Simulation summary

* TaMoS2Te2 (space group P3m1), As substituting for S (next to 3 Mo), 1 in 8: r²SCAN+rVV10 (remark: doubtful: the cell may not be fully relaxed) density of electronic states g(E) within roughly 0.4 eV on either side of the Fermi level 0.487 states/eV per atom
* (010) AlSc$_{3}$N$_{4}$ surface (space group C2/m, #12), 7.7 Å film: BLYP ionization potential (IP) 2.89 eV
* (11-20) YLa surface (space group P-6m2, #187), 5.3 Å film: DFT (PBE) (remark: doubtful: it includes the strain energy of another functional's geometry) surface energy 0.82 J m⁻²
* B2 NiAl (space group Pm-3m), (110) surface, 10.2 Å film: DFT (r2SCAN) (remark: doubtful: it includes the strain energy of another functional's geometry) surface energy 1.84 J m⁻²
* Zn$_{4}$CdTe$_{5}$ (space group R3m, #160): bond-order (force field) second-order elastic constant C$_{44}$ 20.03 GPa, Hill-averaged Poisson ratio 0.331, v$_{L}$ (polycrystal) 3.590 km s⁻¹, polycrystalline transverse sound velocity 1.806 km s⁻¹, elastic Debye temperature θ$_{D}$ 197.2 K
* CrOCl, point defect $\mathrm{Se_{Cl}}$ in a sheet, 12.5% Se: DFT (PBE) (remark: doubtful) ionization potential (IP) 5.49 eV
* In6TeSSe4 (space group Cm), sheet, 1 layer: PBE+D3(BJ) (remark: doubtful) ionization potential (IP) 5.76 eV
* ZrSeTe (space group R3m), sheet, 2 layers: PW91 calculated band gap 0.28 eV
* MgGeN2 (space group P3m1): PET-OMat-S (machine-learned potential) second-order elastic constant C$_{44}$ 57.31 GPa
* Fe$_{4}$InAgO$_{8}$ (space group I-4m2, #119), point defect $\mathrm{O_{i}}^{0}$, 28-atom cell, from the pure elements: DFT (PBEsol) (remark: doubtful) E$_{form}$ -0.54 eV
* (001) PaC$_{2}$ surface (space group I4/mmm, #139), 12.2 Å film: DFT (LDA) (remark: doubtful: it includes the strain energy of another functional's geometry) surface energy 1.94 J m⁻²
* Sb$_{4}$SeS$_{5}$, isolated sheet: DFT (r2SCAN) (remark: doubtful) electron affinity (EA) 4.77 eV
* (110) MnCrTe$_{2}$ surface (space group P4/mmm, #123), 8.6 Å film: DFT (PBE) surface energy 0.31 J m⁻²
* (001) ullmannite-type NiSbSe surface, 6.0 Å film: WC (remark: doubtful: it includes the strain energy of another functional's geometry) surface energy 0.74 J m⁻²
* (11-20) InScN$_{2}$ surface (space group P3m1, #156), 3.6 Å film: B3LYP+D3(BJ)-ATM ionization potential (IP) 5.22 eV
* TaSe$_{2}$ (space group P6$_{3}$/mmc, #194), isolated sheet, 4 layers: r²SCAN+rVV10 density of electronic states g(E) within roughly 0.2 eV on either side of the Fermi level 0.769 states/eV per atom